monoclinic Hf₃ZrSiCN₂ in Pm, periodic 1/1 multilayer by PBE → electronic density of states near the Fermi level (within about 0.4 eV) 0.303 states/eV per atom